Simulation summary

Within r²SCAN, YRh2B2 (I4/mmm) is found to have an interband ε2 averaged over 800–2500 nm of 17.
Within r²SCAN, Ni2PtSb6 (P-31m) is found to have an interband ε2 averaged over 800–2500 nm of 35.
Co3Zn2 (R-3m) was studied in r²SCAN, where its interband ε2 averaged over 800–2500 nm equals 49.
Within r²SCAN, YAlGe (Cmcm) is found to have an interband ε2 averaged over 800–2500 nm of 24.
Sc4C2SbTe (P-6m2) was studied in r²SCAN, where its interband ε2 averaged over 800–2500 nm equals 24.
Within r²SCAN, Nb5Ru6Sn (Immm) is found to have an interband ε2 averaged over 800–2500 nm of 40.
Sm2CdGe2 (P4/mbm) was studied in r²SCAN, where its interband ε2 averaged over 800–2500 nm equals 19.
Within r²SCAN, Ni5Pt4Au (P4/mmm) is found to have an interband ε2 averaged over 800–2500 nm of 46.
Within r²SCAN, AgSe2 (Pnnm) is found to have an interband ε2 averaged over 800–2500 nm of 7.5.
ScPt9Ga2 (P4/mmm) was studied in r²SCAN, where its interband ε2 averaged over 800–2500 nm equals 32.
Within r²SCAN, FeGa4Al (I4/mcm) is found to have an interband ε2 averaged over 800–2500 nm of 40.
Within r²SCAN, Dy12Re5C15 (P-62m) is found to have an interband ε2 averaged over 800–2500 nm of 13.
Within r²SCAN, Pt3Al (P4/mbm) is found to have an interband ε2 averaged over 800–2500 nm of 37.
Within r²SCAN, Ag2AuZn (I4/mmm) is found to have an interband ε2 averaged over 800–2500 nm of 34.
HfTiRh (P4/nmm) was studied in r²SCAN, where its interband ε2 averaged over 800–2500 nm equals 45.
Within r²SCAN, La2Rh2Zn (Immm) is found to have an interband ε2 averaged over 800–2500 nm of 26.